DFT results

amorphous SiO2 with 4.1 OH per nm², etch step (*O)SiF3 + PF5(g) → *OPF4 + SiF4(g) (PF5 breaking the last Si-O back bond; once the site has reacted with 2 HF), at the Si that starts bonded to F at 1.56, F at 1.57, F at 1.57 and O at 1.60 Å, whose 1.60 Å bond breaks, 1.45 nm² cell / r2SCAN+rVV10 (remark: not checked against measurements; a better way to the gas may need less; one patch of a glass that a learned potential made; one site of one small amorphous model; the surface is metastable, as it has a lower form) / desorption energy of the gaseous product: 0.37 eV